First-principles data

formula	symmetry	system	functional	remark	result
gaseous SiF3(NH3)	-	name: amminetrifluorosilicon	binary-encounter-Bethe (BEB) theory on Hartree-Fock orbitals with an ωB97M-V threshold	not checked against measurements	electron-impact total ionization cross section (TICS) at 10 eV 0.207 Å²; electron-impact total ionization cross section (TICS) at 12 eV 0.412 Å²; electron-impact total ionization cross section (TICS) at 15 eV 0.672 Å²; electron-impact total ionization cross section (TICS) at 20 eV 1.51 Å²; electron-impact total ionization cross section (TICS) at 30 eV 4.03 Å²; electron-impact total ionization cross section (TICS) at 50 eV 6.65 Å²
AlMe3 adsorbed on bare C54-TiSi2(001)	-	coverage 0.64 per nm², intact	r2SCAN+rVV10	the thin slab distorts; the surface is metastable, as it has a lower form; a bond of the surface opens	sum of the net atomic Bader charges over the adsorbate -0.06 e; ΔΦ -0.18 eV
clean NiAl(110) surface after uptake of 1.1 Br atoms/nm²	-	reaction HBr(g) → Br(surface) + 1/2 H2(g), 0.92 nm² cell	RPBE//r2SCAN+rVV10	r2SCAN+rVV10 missed its lab check	mean energy change of the reaction on going from zero to this coverage -0.75 eV
CuAuSn	I4/mmm	-	PBEsol + Boltzmann transport	the same calculation in r2SCAN missed its lab check	EMFP at 295 K, ∥ a (ρλ product / phonon-limited resistivity) 10.6 nm; λ_c at 295 K, electron mean free path from (ρλ)_c/ρ_ph,c 10.8 nm; current-weighted electron mean free path along the a axis at 295 K 11.4 nm; current-weighted electron mean free path along the c axis at 295 K 11.3 nm